First-principles data

1. Ga3Gd2Ru (P63/mmc): PBE+U cell volume per atom 19 Å³ per atom
2. FeMnNi6 (Cmmm): RPBE density of states within about 0.4 eV of the Fermi energy 0.759 states/eV per atom, DOS spin polarization near EF -26.02 %, largest atomic spin magnetic moment 3.356 μ_B
3. LuNbO4 (P21): MACE-MPA-0 (machine-learned potential) polycrystalline shear modulus in the Voigt-Reuss-Hill approximation 79.92 GPa, isotropic Young's modulus in the Voigt–Reuss–Hill (VRH) scheme 208.8 GPa, ν_VRH 0.306, longitudinal sound speed in the polycrystalline material 6.115 km s⁻¹, S-wave velocity of the polycrystalline material 3.232 km s⁻¹, ΘD (elastic) 469.8 K
4. CrN2Ta (P3m1): PBE density of states within about 0.2 eV of the Fermi energy 0.471 states/eV per atom, ⟨vF⟩ 3.655 10⁵ m/s, DOS spin polarization near EF -0.73 %